Calculated properties

oxygen at the coincidence-lattice interface of iridium (111) with the nitrogen-terminated (0001) face of WC-type TaN, most stable site, one solute atom per 1.02 nm², matched at 16:13 surface cells, rotated by 13.9°, TaN strained by 2.7% and 2.7% by DFT (r2SCAN) (remark: an idealized interface, with no sites tried inside the TaN) → closest O-Ta separation at the solute atom 1.86 Å, net atomic charge of the O solute (Bader) -0.97 e